Calculated properties

Within LAK on r2SCAN geometries, a Zn atom (bonded to 4 O; 2.58 Å from the defect) at interstitial H (charge -1; as a hydroxyl; nearest metals Zn at 2.6 Å, In at 2.6 Å, Ga at 2.6 Å, Zn at 2.6 Å and Ga at 2.7 Å) in amorphous InGaZnO_x (In/Ga/Zn molar ratio 5/1/3) (remark: such values missed their lab check; a learned potential made the glass; it may ionize in a larger cell; metals trap two of the electrons, and in HSE06 such forms are almost never as stable as charge +1; includes a lasting rearrangement of the glass) is found to have a ⁶⁷Zn C_Q of 15.0 MHz.
A F-for-O substitution neighboring a Ba-for-Hf substitution (FO–BaHf) in monoclinic HfO2 (on the O site with 3 Hf neighbours at a mean 2.08 Å, net spin 0 μB at charge +1 and 1 μB at charge 0) was studied in HISS (remark: a lower electronic state was found; one charge is never the lowest (negative U); the host also self-traps holes; such values missed their lab check), where its vertical photoionization energy for hole emission from charge state +1 equals 6.47 eV.
An O atom (neighbours Zn at 1.93 Å (which has 4 O), Zn at 1.97 Å (4 O), Zn at 2.03 Å (4 O), In at 2.14 Å (5 O); 2.63 Å from the defect) at interstitial H (charge -1; as H on metal; nearest metals In at 1.8 Å, Zn at 1.8 Å, Zn at 2.8 Å, Zn at 2.9 Å and Zn at 3.0 Å) in amorphous In-Zn-O with In:Zn = 1:5 was studied in LAK ΔSCF on r2SCAN geometries (remark: not checked against measurements; a learned potential made the glass; usually not the lowest form at this charge; without the cell's charged background, about 0.2 eV higher per unit of positive charge), where its O 1s core-level shift (CLS) from the mean O binding energy in the pristine film equals -0.22 eV.
A free-standing (11-20) nanofilm (thickness 1.23 nm) of Cu2Al3 [P-3m1, No. 164] (6 atomic layers) was studied in RPBE on rescaled r2SCAN geometries (remark: not checked against measurements), where its energy per atom relative to the bulk crystal at 0 K equals 0.125 eV per atom and its excess energy normalized by the nominal surface area at 0 K equals 0.82 J/m^2.
Hf(HF)(NH)F2 on the mixed hafnium/nitrogen-terminated HfN (100) surface was studied in rev-vdW-DF2 (remark: some starts fell apart, so it may be short-lived), where its shortest interfacial Hf–N bond, adsorbate Hf to surface N equals 2.09 Å, its shortest bond from adsorbate Hf to surface Hf equals 3.08 Å, its shortest interfacial F–Hf bond, adsorbate F to surface Hf equals 2.16 Å, its shortest interfacial N–Hf bond, adsorbate N to surface Hf equals 2.17 Å, its longest intra-adsorbate Hf-F bond length equals 2.39 Å and its F–H bond length in the adsorbate equals 0.97 Å.
The band of the rock of CH3 bonded to N (the 3rd highest in wavenumber of 3 such; one mode per cell) at the reacting site before the step NMe2* + H* → HNMe2 (earlier: HNMe2 dissociates at a bond to H) on bare Rh(111) (1.0 nm² cell) was studied in r2SCAN+rVV10 (remark: such values missed their lab check in r2SCAN+rVV10), where its harmonic wavenumber equals 1064 1/cm and its vibrational wavenumber in the harmonic approximation with hydrogen exchanged for deuterium equals 820 1/cm.
An H atom (neighbours Ga at 1.67 Å (which has 4 O), Zn at 1.69 Å (3 O); nearest O at 2.32 and 2.42 Å) at interstitial H (charge -1; as H on metal; nearest metals Ga at 1.7 Å, Zn at 1.7 Å, Ga at 2.4 Å, In at 2.9 Å and In at 2.9 Å) in amorphous InGaZnO_x (In/Ga/Zn molar ratio 3/2/1) was studied in LAK on r2SCAN geometries (remark: such values missed their lab check, which had only other elements; a learned potential made the glass; usually not the lowest form at this charge), where its nuclear quadrupole coupling constant C_Q of ²H equals 0.055 MHz and its quadrupole asymmetry parameter η equals 0.77.
A random distribution of Ag on the Al sublattice of CuAl2 [I4/mcm, No. 140] (2.9 per 100 lattice sites, or 4% of the Al sites) was studied in r2SCAN on PBEsol geometries, where its approx. Cu share of PDOS(E_F) equals 53 %, its approx. Al share of PDOS(E_F) equals 43 % and its approx. Ag share of PDOS(E_F) equals 5 %.